RPA@r²SCAN gives hexagonal ZnKP (space group P-6m2) an enthalpy of formation of -0.55 eV/atom. LDA predicts that orthorhombic TlLiCl<sub>2</sub> (space group Cmcm) has an enthalpy of formation of -1.50 eV/atom. HSE06 gives K2NbF4 (space group I4/mmm) (remark: doubtful: it relaxed to a cell whose proportions differ from the given one's by over 8%) an enthalpy of formation of -2.28 eV/atom. LDA gives TiRh2Ge2 (space group I4/mmm) (remark: doubtful: it includes the strain energy of another functional's geometry) an enthalpy of formation of -0.40 eV/atom. SCAN+rVV10 predicts that rhombohedral InAlLa<sub>2</sub>O<sub>6</sub> (space group R-3) has an enthalpy of formation of -3.30 eV/atom. r²SCAN+SOC gives trigonal Zn<sub>2</sub>V<sub>3</sub>TaC<sub>2</sub> (space group P3m1) an enthalpy of formation of -0.44 eV/atom. r²SCAN predicts that monoclinic ordered Si<sub>0.75</sub>Ge<sub>0.25</sub> (space group C2/m) has an enthalpy of formation of 0.02 eV/atom. HSE06 gives monoclinic InFeAg<sub>2</sub>O<sub>4</sub> (space group C2/m) an enthalpy of formation of -1.07 eV/atom. LDA predicts that PdAlSn (space group F-43m) has an enthalpy of formation of -0.50 eV/atom. vdW-DF-C09 predicts that tetragonal Rb<sub>2</sub>TeCl<sub>2</sub>Br<sub>4</sub> (space group I4/m) has an enthalpy of formation of -1.53 eV/atom. r²SCAN predicts that orthorhombic PbAg<sub>2</sub>Te<sub>3</sub> (space group Imm2) has an enthalpy of formation of -0.11 eV/atom. rVV10 predicts that V2BC (space group Amm2) has an enthalpy of formation of -0.47 eV/atom. HSE06 predicts that Sc2S2Te (space group Immm) has an enthalpy of formation of -1.89 eV/atom. r²SCAN predicts that orthorhombic TaTiP (space group Pmmn) (remark: doubtful: it includes the strain energy of another functional's geometry) has an enthalpy of formation of -0.82 eV/atom. TM predicts that orthorhombic PtLa<sub>2</sub>Ge<sub>3</sub> (space group Imm2) (remark: doubtful: it includes the strain energy of another functional's geometry) has an enthalpy of formation of -0.98 eV/atom. HSE06 gives tetragonal SnTiMg<sub>2</sub> (space group P4/mmm) an enthalpy of formation of -0.14 eV/atom. PET-OMat-S (machine-learned potential) predicts that ZrPt3S8 (space group P-3m1) (remark: doubtful: it includes the strain energy of another functional's geometry) has an enthalpy of formation of -0.66 eV/atom. SevenNet-0 (machine-learned potential) predicts that Cu2Sc2SO3 (space group Cm) has an enthalpy of formation of -2.06 eV/atom. vdW-DF2 gives TiTaWMo (space group Pmmm) an enthalpy of formation of -0.07 eV/atom. PBEsol gives monoclinic Ga<sub>2</sub>InAg<sub>3</sub>O<sub>6</sub> (space group C2/m) an enthalpy of formation of -1.21 eV/atom. SevenNet-l3i5 (machine-learned potential) gives Cu2Ag3 (space group Immm) an enthalpy of formation of 0.09 eV/atom. MACE-MPA-0 (machine-learned potential) predicts that trigonal ZrHf<sub>3</sub>S<sub>5</sub>Te<sub>3</sub> (space group P3m1) (remark: doubtful: it includes the strain energy of another functional's geometry) has an enthalpy of formation of -1.29 eV/atom. BLYP predicts that orthorhombic Ga<sub>5</sub>Zr<sub>3</sub> (space group Pmmm) has an enthalpy of formation of -0.42 eV/atom. PBEsol predicts that tetragonal PdMn<sub>3</sub>As (space group P-4m2) has an enthalpy of formation of 0.42 eV/atom.